{"compound": "HgP₂(112̄0) surface", "space_group": "Cm", "system": "6.7 Å film", "method": "MS-PBEl", "remark": "doubtful: it includes the strain energy of another functional's geometry", "surface energy [J m⁻²]": 0.30}
{"compound": "NbPd", "space_group": "C2/m", "system": "(100) surface, 4.5 Å film", "method": "DFT-r2SCAN", "surface energy [J m⁻²]": 1.85}
{"compound": "BaRhPd2Ga4", "space_group": "R-3m", "system": "(11-20) surface, 4.2 Å film", "method": "DFT-r2SCAN", "surface energy [J m⁻²]": 0.99}
{"compound": "La₄Te₃S(112̄0) surface", "space_group": "R3̄m", "system": "4.4 Å film", "method": "DFT-PBEsol", "surface energy [J m⁻²]": 0.84}
{"compound": "Ge₉C(112̄0) surface", "space_group": "R3m", "system": "5.8 Å film", "method": "DFT (LDA)", "remark": "doubtful: it includes the strain energy of another functional's geometry", "surface energy [J m⁻²]": 0.87}
{"compound": "GaRhCaSr(112̄0) surface", "space_group": "R3m", "system": "10.6 Å film", "method": "DFT-PBEsol", "surface energy [J m⁻²]": 0.80}
{"compound": "Cu2RhSe4", "space_group": "P2/m", "system": "(001) surface, 17.1 Å film", "method": "HSEsol", "remark": "doubtful: it includes the strain energy of another functional's geometry", "surface energy [J m⁻²]": 0.48}
{"compound": "Ca4Sb2N", "space_group": "I4/mmm", "system": "(100) surface, 4.7 Å film", "method": "DFT-HSE06", "remark": "doubtful: it includes the strain energy of another functional's geometry", "surface energy [J m⁻²]": 0.69}